the reaction TaNI* → TaI* + N* on N-terminated ε-TaN(10-11) / rev-vdW-DF2 (remark: this method missed its lab check; the saddle has no imaginary mode on a rigid slab) / activation energy from the adsorbed reactant: 1.38 eV
the reaction CH3* → CH2* + H* on Co/Si-terminated CoSi(100) / optB88-vdW//rev-vdW-DF2 (remark: the same calculation in rev-vdW-DF2 missed its lab check) / activation energy from the adsorbed reactant: 0.53 eV
the reaction Al(N(CH3)2)F2* → Al(N(CH3)2)F* + F* on Al-terminated RuAl(100) / r²SCAN+rVV10//rev-vdW-DF2 (remark: the same calculation in rev-vdW-DF2 missed its lab check) / activation energy from the adsorbed reactant: 1.34 eV / transition-state energy relative to the gas-phase reactant: -1.90 eV
dissociation of adsorbed MoF$_{3}$ into adsorbed MoF$_{2}$ and F on Mo(321) / rev-vdW-DF2 (remark: this method missed its lab check) / activation energy from the adsorbed reactant: 0.10 eV